DFT results

Q: What does DFT-r2SCAN give for the Cd2SeTe (110)–Au3In interface?
A: The interfacial energy per unit area (γ_int) is 0.43 J/m^2.